First-principles data

Crystal & Space group & Case & Theory & ε$_{zz}$ (z normal to the (0001) plane) [%] \\
\hline
TaWSSe$_3$ & P3m1, #156 & -0.75% equibiaxial strain in (0001) & PBE+D3(BJ) & 0.232 \\
Ag$_2$PbAsI & P3m1, #156 & +0.75% equibiaxial strain in (0001) & PBEsol & -0.816 \\
BeZnS$_2$ & R3m, #160 & +3% equibiaxial strain in (0001) & PBEsol & -1.539 \\
3R-MoSe$_2$ & - & +0.75% equibiaxial strain in (0001) & PBE+D3(BJ) & -0.466 \\
WSTe & R3m, #160 & +1% equibiaxial strain in (0001) & PBE+D3(BJ) & -0.590 \\
Ga$_5$AlN$_4$P$_2$ & P3m1, #156 & -3% equibiaxial strain in (0001) & PBE & 1.772 \\
HgCd$_2$Zn$_2$S$_5$ & R3m, #160 & +2% equibiaxial strain in (0001) & PBE & -1.439 \\
Ti$_3$Co$_3$Ge$_2$Si & P$\bar{6}$2m, #189 & -3% equibiaxial strain in (0001) & PBEsol & 3.033 \\
InGaSSe & R3m & +0.8% biaxial strain in the (0001) plane & PBE+D3(BJ) & -0.534 \\
HfZrS4 & P-3m1 & +4.5% biaxial strain in the (0001) plane & PBE+D3(BJ) & -2.024 \\
TaNbW5Mo & R3m & +0.8% biaxial strain in the (0001) plane & r2SCAN & -0.702 \\
wurtzite ZnSe & P63mc & +1% biaxial strain in the (0001) plane & PBEsol & -0.595 \\
HfSiO$_4$ & P$\bar{6}$m2, #187 & -1.5% equibiaxial strain in (0001) & PBEsol & 1.816 \\
LaBiFe$_2$O$_6$ & R32, #155 & -0.8% equibiaxial strain in (0001) & PBEsol & 0.731 \\
YSc$_2$In$_2$N$_5$ & R$\bar{3}$m, #166 & +0.8% equibiaxial strain in (0001) & PBEsol & -0.430 \\
MoSeTe & P3m1, #156 & -0.75% equibiaxial strain in (0001) & PBE+D3(BJ) & 0.323 \\
Ta4Mo2RuCo & R-3m & -1% biaxial strain in the (0001) plane & PBEsol & 0.981 \\
Si3C2 & R3m & -3% biaxial strain in the (0001) plane & rev-vdW-DF2 & 2.009 \\
Ta$_2$W$_3$N$_5$ & P$\bar{6}$m2, #187 & +2.4% equibiaxial strain in (0001) & PBE & -1.455 \\
Al2AsSb & P3m1 & -2% biaxial strain in the (0001) plane & PBEsol & 1.015 \\
TiSi$_2$C$_3$ & P3m1, #156 & -1.5% equibiaxial strain in (0001) & PBEsol & 0.719 \\
HfTiS$_4$ & P$\bar{3}$m1, #164 & +2% equibiaxial strain in (0001) & PBE+D3(BJ) & -0.793 \\
Ta6NbC7 & R-3m & +1% biaxial strain in the (0001) plane & PBEsol & -0.724 \\
Hf$_2$ZrSe$_4$Te$_2$ & P3m1, #156 & -1% equibiaxial strain in (0001) & r2SCAN+D3(BJ) & 0.456 \\
Sn$_2$S$_3$O$_{12}$ & R$\bar{3}$, #148 & -3% equibiaxial strain in (0001) & rev-vdW-DF2 & 9.663 \\
delta-WN & - & +3% equibiaxial strain in (0001) & PBE & -2.293 \\
Sn2SSe3 & P3m1 & -1.5% biaxial strain in the (0001) plane & PBE+D3(BJ) & 1.495 \\
TaWS4 & P-3m1 & +1.2% biaxial strain in the (0001) plane & PBE+D3(BJ) & -0.304 \\
MoP & P-6m2 & -1.5% biaxial strain in the (0001) plane & PBE & 0.937 \\
CaCu5-type ThNi$_5$ & - & -0.75% equibiaxial strain in (0001) & PBEsol & 0.553 \\
YScGaN3 & P3m1 & -1.5% biaxial strain in the (0001) plane & PBE & 0.730 \\
Co$_2$CrFe$_3$O$_8$ & R$\bar{3}$m, #166 & -1.5% equibiaxial strain in (0001) & PBE & 1.241 \\